DFT results

| Compound | Space group | Theory | V/N [Å3/atom] |
|---|---|---|---|
| NOF | Pnma | HSE06+D3 | 17.6 |